{"formula": "BaAg₂SiS₄", "sg": "I222, No. 23", "xc": "HSE06", "calculated energy gap [eV]": 2.0, "lab value": "BaAg2SiS4 (tetragonal, I-42m): band gap = 2.2 eV"}
{"formula": "BaMg₂O₃", "sg": "I4/mmm, No. 139", "xc": "r2SCAN", "calculated smallest direct gap [eV]": 4.01}
{"formula": "Li₇O₂N", "sg": "P6₃/mmc, No. 194", "case": "start: r²SCAN", "xc": "G₀W₀@r2SCAN", "min. Eg^dir (G0W0, r2SCAN start) [eV]": 4.95, "Eg,dir − Eg (G0W0 on r2SCAN) [eV]": 0.21}
{"formula": "CuMnOF₂", "sg": "C2, No. 5", "xc": "r2SCAN+rVV10", "net magnetic moment μ [Bohr magnetons per atom]": 0.8}
{"formula": "BaCe₂EuO₆", "sg": "R3, No. 146", "xc": "r2SCAN", "density ρ [g/cm^3]": 6.46, "atomization energy per atom [eV atom⁻¹]": 6.34}
{"formula": "lead zinc tungstate", "sg": "Imm2, No. 44", "xc": "r2SCANh", "net magnetic moment μ [Bohr magnetons per atom]": 0.0}
{"formula": "Rb₃NaO₂", "sg": "Ibam, No. 72", "xc": "r2SCAN+rVV10", "net magnetic moment μ [Bohr magnetons per atom]": 0.0}
{"formula": "lanthanum nickel borocarbide", "sg": "I4/mmm, No. 139", "xc": "PBE", "formation enthalpy [eV atom⁻¹]": -0.4}
{"formula": "Ni₂SBr₂", "sg": "P3̄m1, No. 164", "xc": "r2SCAN+rVV10", "density ρ [g/cm^3]": 5.35, "energy relative to competing phases [meV/atom]": 33, "atomization energy per atom [eV atom⁻¹]": 3.76}
{"formula": "L10 PtZn", "xc": "r2SCAN", "shear modulus [GPa]": 72, "E [GPa]": 192}
{"formula": "Ba₁₄Mn₁₅GeO₃₅", "sg": "F23, No. 196", "xc": "r2SCAN+U", "density ρ [g/cm^3]": 5.15, "energy relative to competing phases [meV/atom]": 99}
{"formula": "Zn₃Sn₃As₂P₄", "sg": "Cm, No. 8", "xc": "LAK", "calculated difference between the direct and fundamental band gaps (LAK) [eV]": 0.00}
{"formula": "Tl₂YBiSe₄", "sg": "C2/c, No. 15", "xc": "r2SCAN+rVV10", "net magnetic moment μ [Bohr magnetons per atom]": 0.0}
{"formula": "Ba₂HfSnO₆", "sg": "R3̄m, No. 166", "xc": "HSE06", "calculated smallest direct gap [eV]": 4.58}
{"formula": "rhombohedral neodymium oxyfluoride", "sg": "R3̄m, No. 166", "xc": "PBE", "density ρ [g/cm^3]": 6.49, "energy relative to competing phases [meV/atom]": -48, "lab value": "NdOF (phase not stated): density = 6.69 g/cm³"}
{"formula": "Hf₃WPt₄In₂", "sg": "Cmmm, No. 65", "xc": "r2SCAN", "V/N [Å³/atom]": 18}